compound	case	theory	nearest-neighbor Bi-O distance (charge state -3) [Å]	displacement of Bi from the lattice site in charge state -3 [Å]	nearest-neighbor Bi-O distance (charge state -5) [Å]	displacement of Bi from the lattice site in charge state -5 [Å]
wurtzite beryllium oxide	Bi-for-Be substitution	DD-RSH-CAM	2.13	0.32	2.50	0.06